Computed values

Formula; Symmetry; Method; Remark; Electron effective mass [m_e]
cubic KAg3ZrSe4; P-43m; LDA; -; 0.24
monoclinic AuBO2; Cc; MGGAC; -; 1.55
In5Al2P7; R3m; PBEsol; -; 0.09
triclinic AuAsSe4; P-1; rVV10; -; 0.60
cubic BaCaAuSb; F-43m; r2SCAN; -; 0.17
monoclinic InAlSe3; Cc; PBEsol; -; 0.16
tetragonal CuAgSO4; I-4; PBEsol; doubtful: the gap is so narrow that the bands may be inverted; 0.54
orthorhombic Cs2PbSb2; Ibam; r2SCAN; -; 1.22
rhombohedral Lu2Sc3In2N7; R3m; r2SCAN+D3(BJ)+SOC; -; 0.47
cubic Mg6ZrS8; Fm-3m; r2SCAN; doubtful; 0.90
tetragonal Sr3Sc2Cu2O5Se2; I4/mmm; r2SCAN+D3(BJ); -; 0.34
monoclinic CsSnCl2Br; Cm; PBEsol; -; 0.24